Calculated properties

## La10S19 (P42/n), (101) surface, ending in S (out of LaS) over half a plane of S, La (out of LaS) and LaS, from the bulk band edges
HSE06 results
ionization potential (IP): 5.27 eV

## α-Ge, Sn–Ga complex (Sn_Ge–Ga_Ge)
HSE06 results
binding energy of the complex (Fermi level at the valence band maximum, > 0 is attractive): -0.08 eV
binding energy of the complex (Fermi level in the middle of the gap, > 0 is attractive): -0.08 eV
binding energy of the complex (Fermi level at the conduction band minimum, > 0 is attractive): -0.08 eV
binding energy of the complex (neutral defects, > 0 is attractive): -0.08 eV